First-principles data

Ti3Ru4Si [R-3m] by r²SCAN -> shear modulus 132 GPa, Young's modulus 337 GPa